First-principles data

- orthorhombic Sn2Si2CGe3 [No. 38]: HSE (remark: doubtful: the cell and its end members may not have kept one structure) mixing energy relative to Si4CGe3 and Sn4CGe3 in the Amm2 structure -3.685 meV per atom